crystal & space group & case & method & remark & result \\
\hline
Y$_3$VO$_7$ & C222$_1$ & neutral v$_\text{O}$ center (site 1 of 5), supercell size: 44 atoms & r2SCAN & - & net μ$_{spin}$ per cell 2 μB; max. atomic spin moment m$_s$ 0.762 μB \\
SrFeO$_6$I & P312 & neutral V$_\text{O}$ center, supercell size: 27 atoms & PBEsol & not the ground state; doubtful: two programs disagree under PBEsol & net μ$_{spin}$ per cell 15 μB; max. atomic spin moment m$_s$ 3.840 μB \\
Co3NiSi8 & C2/m & neutral Co-on-Si antisite (site 4 of 4), 36-atom cell & PBEsol & doubtful & net μ$_{spin}$ per cell 0.798 μB; max. atomic spin moment m$_s$ 0.689 μB \\
cubic TaC & - & Fe$_\text{Ta}$ center, site fraction 1/16 & PBEsol & doubtful & net μ$_{spin}$ per cell 2.562 μB \\
jimboite (Mn$_3$B$_2$O$_6$) & - & S$_\text{O}$ center (site 1 of 2), site fraction 1/24 & r2SCAN+rVV10 & not the ground state & net μ$_{spin}$ per cell 60 μB; max. atomic spin moment m$_s$ 4.413 μB \\
Sr$_2$ZrTiO$_6$ & C2/m & neutral V$_\text{Zr}$ center, supercell size: 40 atoms & OFR2 & doubtful: the moment doesn't fit the electron count, so bands are partly filled on this k-mesh & net μ$_{spin}$ per cell 3.811 μB; max. atomic spin moment m$_s$ 0.586 μB \\
La$_2$TaNbO$_8$ & P2 & Zr$_\text{La}$ center (site 1 of 2), site fraction 1/4 & GAM & - & net μ$_{spin}$ per cell 1 μB; max. atomic spin moment m$_s$ 0.595 μB \\
SnGe$_2$Si$_{13}$ & P$\bar{4}$2m & In$_\text{Ge}$ center (site 1 of 2), site fraction 1/4 & mBJ & doubtful & net μ$_{spin}$ per cell 0.333 μB; max. atomic spin moment m$_s$ 0.037 μB \\